[DFT-r2SCAN] SnGe₅Si (P1̄): formation energy = 0.03 eV per atom
[DFT-r2SCAN] Fe₄Rh₃Ir₉ (P4/mmm): formation energy = -0.10 eV per atom
[r2SCAN+rVV10] Zr₃O₅(O₂) (P2₁/c): formation energy = -3.30 eV per atom
[r2SCAN+rVV10] Nb₂MoO₇ (I4mm): formation energy = -2.52 eV per atom
[DFT-r2SCAN] zeta-phase Ta₄C₃: formation energy = -0.71 eV per atom
[r2SCAN+U] ZnNiZrO₅ (Pbam): formation energy = -2.10 eV per atom
[r2SCAN+U] Ni₃MoO₆ (R3̄): formation energy = -1.40 eV per atom
[r2SCAN+U] FeScRuO₅ (P2/m): formation energy = -2.18 eV per atom